First-principles data

LAK on r²SCAN geometries run on InGaZnO4 (amorphous, low density, 5.24 g/cm³), In atom (neighbours O at 2.05, 2.08, 2.14, 2.15 and 2.18 Å; nearest metal Zn at 3.03 Å; 5.15 Å from the defect) at an O vacancy holding one H (charge 0; as H on metal; the missing O was bonded to 1 Ga and 2 Zn; nearest metals Ga at 1.7 Å, Zn at 1.8 Å, Zn at 1.8 Å, In at 3.1 Å and Zn at 3.5 Å) (remark: a learned potential made the glass; it may ionize in a larger cell; this form is never the stable one in HSE06) finished: spin-up minus spin-down s-electron count in the atomic PAW sphere = 0.003 electrons, p-electron spin moment of the atom within its PAW sphere = 0.002 electrons, d-orbital spin population in the atom's PAW sphere = 0.001 electrons